First-principles data

Task: estimate the r²SCAN+rVV10 result for pseudomorphic Ru on monolayer WS2 (3 monolayers).
Answer: workfunction 4.35 eV, d_min between first-ML atoms and substrate S 2.27 Å, q_Bader per atom (first layer) 0.05 e, absolute Hirshfeld spin moment per atom of the top layer 1.83 μB and d-band centre of the outermost atomic layer, referenced to the Fermi energy -1.36 eV

Q: What does HSE06 ΔSCF on r²SCAN+rVV10 geometries give for a surface Si atom (bonded to 3 O, and to F of the adsorbate; 2.3 Å below the adsorbate-free surface's top heavy atom) beside reacted F2 (split into CH3F (with CH3 from the slab, with no bond to the surface) and F (on Si)) on α-cristobalite-type SiO2(101) with 4.9 CH3/nm² attached to surface silicon atoms (surface coverage 0.61 nm⁻²) (remark: its lab check passed, but had no case like this; other products may be lower)?
A: The Si 2p3/2 core ionization energy (relative to the vacuum level of the surface with no adsorbate, calibrated using one experimental peak) is 108.20 eV and the binding energy offset of the silicon 2p3/2 photoemission peak from the substrate's own peak is 0.73 eV.